DFT results

Tl2MnGeCl6 (R-3), (10-10) surface, 8.3 Å film | HSE06 (remark: not the ground state) | valence band maximum below the vacuum level: 6.8 eV
Ga2NP (Cm), (0 1 0) slab, 8.8 Å film | LDA | valence band maximum below the vacuum level: 5.1 eV
LuNaO2 (R-3m), (10-10) slab, 9.5 Å film | r²SCAN | valence band maximum below the vacuum level: 2.8 eV
Hg2ZnS3 (Cmc21), (010) surface, 3.5 Å film | HSEsol | valence band maximum below the vacuum level: 6.2 eV
CdHgTe2 (I-42d), (1 1 0) slab, 13.8 Å film | EV93 | valence band maximum below the vacuum level: 4.8 eV
PS4Sr (P-1), (0 0 1) slab, 14.9 Å film | r²SCAN | valence band maximum below the vacuum level: 6.2 eV
SrCaO4 (C2/m), (010) surface, 9.5 Å film | PBEsol | valence band maximum below the vacuum level: 3.7 eV
Cu2Se2Sr (P-3m1), (11-20) slab, 4.1 Å film | HSE06 | valence band maximum below the vacuum level: 4.4 eV
Bi3S6Sc (P2_1/m), (0 0 1) slab, 11.0 Å film | PBEsol | valence band maximum below the vacuum level: 4.7 eV
I5LiNa4 (Immm), (1 0 0) slab, 4.4 Å film | optB88-vdW | valence band maximum below the vacuum level: 5.8 eV
TaMoReSe6, As substituting for Se (next to 1 Mo and 2 Re) in a sheet, 1 in 18 | r²SCAN (remark: doubtful) | valence band maximum below the vacuum level: 5.5 eV
GeO4Sr2 (P2_1/m), (1 0 0) slab, 10.8 Å film | AM05 | valence band maximum below the vacuum level: 5.2 eV
RbAlO2 (I-42d), (110) surface, 7.9 Å film | HSE06 | valence band maximum below the vacuum level: 5.6 eV
F6Mn2Sr (P-31m), (10-11) slab, 3.5 Å film | r²SCAN | valence band maximum below the vacuum level: 5.0 eV
HfRb4Te4 (I-42m), (1 1 0) slab, 5.2 Å film | N12 | valence band maximum below the vacuum level: 3.5 eV
orthorhombic P2Si (Pnma), isolated sheet, 3 layers | r²SCAN+rVV10 | valence band maximum below the vacuum level: 5.8 eV
Ga2In3PSb4 (R3m), (11-20) slab, 8.8 Å film | HSE06 | valence band maximum below the vacuum level: 5.0 eV
HfO6ScTa (P4_2nm), (1 0 0) slab, 7.2 Å film | HSE06 | valence band maximum below the vacuum level: 8.7 eV
Pb3SSe3Sn (Cm), (0 1 0) slab, 4.2 Å film | HSE06 | valence band maximum below the vacuum level: 5.1 eV
AgLuTe2 (P-42_1m), (1 0 1) slab, 7.7 Å film | optPBE-vdW | valence band maximum below the vacuum level: 5.5 eV
O4TiV (C222_1), (1 1 0) slab, 9.2 Å film | HSE06 (remark: doubtful: the cells may differ in a second way, such as a distortion that only some of them made, so their differences needn't come from the stated change) | valence band maximum below the vacuum level: 6.0 eV
I4TiZr, Va_I^0 (site 2 of 4) in a sheet, 36-atom cell | PBEsol | valence band maximum below the vacuum level: 3.9 eV
CsLaTe2 (R-3m), (11-20) slab, 9.4 Å film | HSEsol | valence band maximum below the vacuum level: 4.7 eV
ClH2O2Yb (P2_1/m), (0 1 0) slab, 5.3 Å film | SOGGA (remark: 4f levels left out) | valence band maximum below the vacuum level: 7.1 eV
SbS2, Se substituting for S (next to 1 Sb) in a sheet, 1 in 20 | HSE06 (remark: doubtful: the cells may differ in a second way, such as a distortion that only some of them made, so their differences needn't come from the stated change) | valence band maximum below the vacuum level: 5.4 eV
Fe4Ge6Hf (I-42m), (0 0 1) slab, 13.0 Å film | HISS | valence band maximum below the vacuum level: 5.4 eV
Cu2Se4SnTl2 (Fmm2), (1 1 0) slab, 12.0 Å film | PBEsol | valence band maximum below the vacuum level: 5.2 eV
As2LaLi3 (P-3m1), (10-10) slab, 18.7 Å film | HSE06 | valence band maximum below the vacuum level: 4.3 eV
SSb4Te5 (Cm), isolated sheet, 2 layers | HSE06+D3 (remark: doubtful) | valence band maximum below the vacuum level: 4.7 eV
CdCl2, Va_Cl^0 in a sheet, 36-atom cell | WC (remark: doubtful) | valence band maximum below the vacuum level: 5.5 eV
Ba4BiI5 (Immm), (1 0 0) slab, 10.3 Å film | PBEsol | valence band maximum below the vacuum level: 3.2 eV
Bi2Mg3 (R-3c), (0001) slab, 11.5 Å film | MS-PBEl | valence band maximum below the vacuum level: 5.1 eV